Task: estimate the DFT (PBEsol) result for GaAl2B3N6 (space group Cm) (-1.5% uniaxial strain along [100]).
Answer: longest Ga–X distance (X = first-shell neighbor) 1.884 Å and average lateral strain 0.325 %